Calculated properties

[hybrid DFT (HSE06)] CdHg2MgS3Se (Pm, no. 6) (remark: doubtful: it includes the strain energy of another functional's geometry): excess enthalpy over a mechanical mixture of Amm2 CdHg3S3Se and Amm2 CdMg3S3Se = 4.965 meV per atom